Calculated properties

When PdU2S4 (Fdd2) is calculated with DFT-HSE06, the calculated energy band gap is 1.03 eV.